Simulation summary

BaZnGa intermetallic (P-6m2, no. 187) by PBEsol -> volume 27.4 Å³ per atom
HgCd3STe3 (R3m, no. 160) by rev-vdW-DF2 -> volume 33.8 Å³ per atom